{"formula": "the gas-phase ion-pair formation e⁻ + MoH(CO)5 → Mo(CO)5⁺ + H⁻ + e⁻", "xc": "ωB97M-V//ωB97X-D3(BJ)", "remark": "not checked against measurements; far from the other functionals", "reaction threshold energy from thermochemistry at 0 K [eV]": 8.82}
{"formula": "appearance of O⁺ from gaseous WOCl4(C2H4) under electron impact (co-products: WCl4(C2H4) + 2 e⁻)", "xc": "PBE0-D3(BJ)//ωB97X-D3(BJ)", "remark": "not checked against measurements; a ground state's spin is unsure", "reaction threshold energy from thermochemistry at 0 K [eV]": 19.38}
{"formula": "gas-phase dissociative electron attachment e⁻ + Nb(O)Me3 → NbMe3⁻ + O", "xc": "r2SCAN-D4//ωB97X-D3(BJ)", "remark": "not checked against measurements", "reaction threshold energy from thermochemistry at 0 K [eV]": 7.42}
{"formula": "the gas-phase ion-pair formation e⁻ + ZrCl(NH2)2 → ZrCl(NH2)⁺ + NH2⁻ + e⁻", "xc": "r2SCAN-D4//ωB97X-D3(BJ)", "remark": "not checked against measurements", "reaction threshold energy from thermochemistry at 0 K [eV]": 10.41}
{"formula": "gas-phase ion-pair process e⁻ + CH3CHFCH3 → CH3CHF⁺ + CH3⁻ + e⁻", "case": "parent molecule: 2-fluoropropane", "xc": "ωB97M-V//ωB97X-D3(BJ)", "remark": "not checked against measurements", "reaction threshold energy from thermochemistry at 0 K [eV]": 11.61}
{"formula": "gas-phase electron-impact dissociative ionization e + Pb(OH)3 → Pb(OH)2⁺ + OH + 2e", "xc": "PBE0-D3(BJ)//ωB97X-D3(BJ)", "remark": "not checked against measurements", "reaction threshold energy from thermochemistry at 0 K [eV]": 10.29}
{"formula": "EI fragmentation RuF(CO)4 + e⁻ → [CO]⁺ + RuF(CO)3 + 2e⁻ (gas phase)", "xc": "r2SCAN-D4//ωB97X-D3(BJ)", "remark": "not checked against measurements", "reaction threshold energy from thermochemistry at 0 K [eV]": 15.06}
{"formula": "gas-phase ion-pair formation e⁻ + PH2(NHMe) → PH2⁻ + NHMe⁺ (rearranged) + e⁻", "xc": "B2GP-PLYP-D3(BJ)//ωB97X-D3(BJ)", "remark": "not checked against measurements", "reaction threshold energy from thermochemistry at 0 K [eV]": 7.84}
{"formula": "gas-phase dissociative electron attachment e⁻ + Si(NMe2)(OMe) → Si(OMe) + NMe2⁻", "xc": "CCSD(T)//ωB97X-D3(BJ)", "remark": "not checked against measurements", "reaction threshold energy from thermochemistry at 0 K [eV]": 3.50}
{"formula": "gas-phase dissociative electron attachment e⁻ + SiPhCl3 → SiCl3 + Ph⁻", "xc": "B2GP-PLYP-D3(BJ)//ωB97X-D3(BJ)", "remark": "not checked against measurements", "reaction threshold energy from thermochemistry at 0 K [eV]": 3.37}
{"formula": "electron-impact dissociative attachment of PdO2 gas forming PdO and O⁻", "xc": "ωB97M-V//ωB97X-D3(BJ)", "remark": "not checked against measurements; a ground state's spin is unsure; spin-contaminated", "reaction threshold energy from thermochemistry at 0 K [eV]": 0.82}
{"formula": "gas-phase ion-pair formation e⁻ + In(SiMe3)Cl2 → In(SiMe3)Cl⁺ (rearranged) + Cl⁻ + e⁻", "xc": "PBE0-D3(BJ)//ωB97X-D3(BJ)", "remark": "not checked against measurements", "reaction threshold energy from thermochemistry at 0 K [eV]": 5.41}
{"formula": "gas-phase dissociative electron attachment e⁻ + Mo(iPrCp)H → Mo(iPrCp)⁻ + H", "xc": "r2SCAN-D4//ωB97X-D3(BJ)", "remark": "not checked against measurements; a ground state's spin is unsure", "reaction threshold energy from thermochemistry at 0 K [eV]": 1.97}
{"formula": "gas-phase dissociative ionization e⁻ + SnCpMe3 → SnCpMe2⁺ + CH3 + 2 e⁻", "xc": "PBE0-D3(BJ)//ωB97X-D3(BJ)", "remark": "not checked against measurements", "reaction threshold energy from thermochemistry at 0 K [eV]": 8.66}
{"formula": "gas-phase dissociative electron attachment e⁻ + GaH2(NEtMe) → GaH2 + NEtMe⁻", "xc": "B2GP-PLYP-D3(BJ)//ωB97X-D3(BJ)", "remark": "not checked against measurements", "reaction threshold energy from thermochemistry at 0 K [eV]": 2.92}
{"formula": "gas-phase dissociative ionization e⁻ + BH2(OiPr) → BH2 + OiPr⁺ (rearranged) + 2 e⁻", "xc": "B2GP-PLYP-D3(BJ)//ωB97X-D3(BJ)", "remark": "not checked against measurements", "reaction threshold energy from thermochemistry at 0 K [eV]": 11.63}